Calculated properties

Si, substitutional Au dopant, charge 0, spin 1/2, about C1 symmetry, nucleus: Si with 4 Si at 2.35 to 2.36 Å, 5.96 Å from the atom with the most spin; DD-PBE0 on HSE06 geometries (remark: not the lowest state that a search found; the ground state is unsure; the isotropic part lacks core polarization); isotropic hyperfine constant a(²⁹Si) -14.7 MHz; ²⁹Si dipolar hyperfine coupling T (A∥ = a_iso + 2T) -3.33 MHz